According to BEEF-vdW, Ge3V5 in I4/mcm, tetragonal has a m_spin(V) of 0.00 Bohr magnetons.